Calculated properties

Formula & Space group & Case & Theory & Remark & Result \\
\hline
manganese & R-3m & +2% biaxial strain in the (0001) plane & MEAM (force field) & without LO-TO splitting & highest-frequency Γ mode without LO–TO splitting 212 cm^-1 \\
BaVN$_2$ (barium vanadium nitride) & P4/nmm & - & DFT (PBEsol) & - & formation enthalpy -1.05 eV/atom \\